Simulation summary

compound	space group	case	functional	remark	result
ScTi3C3N	P4/nmm	(001) surface, slab: large	DFT (r2SCAN)	-	energy of hydrogen adsorption with the regularized-restored SCAN (r²SCAN) functional -0.29 eV
Y2Po3	R-3m	elements: metals	DFT (r2SCAN)	another defect is cheaper	formation energy of the most stable exchange antisite pair 6.17 eV
TaVNiPt<sub>5</sub>	P4/mmm	-	DFT (r2SCAN)	-	magnetization M 0.27 Bohr magnetons per atom
Ho<sub>2</sub>ZrRu<sub>2</sub>Si<sub>3</sub>	Cmcm	-	DFT (r2SCAN)	-	ΔE<sub>f</sub> -0.92 eV/atom